First-principles data

Task: estimate the r2SCAN+rVV10 result for the reaction Si-Si + CH3OH → Si-OCH3 + H-Si of one molecule with one Si-Si bond in amorphous Si40C44H60 (SiC:H, [H] = 42 at.%) (transition state, at a typical 2.38 Å Si–Si bond, attacked Si bonded to 3 C and 1 Si, leaving Si to 3 C and 1 Si at 97°, 109° and 115° to the bond) (remark: the glass is a bond-switching model; other bonds change too).
Answer: Bader charge on the attacked Si atom 2.42 e, Bader charge on the leaving Si atom 1.84 e, Bader charge on the O atom of the molecule -1.32 e and Bader effective charge of the H atom that undergoes transfer 0.17 e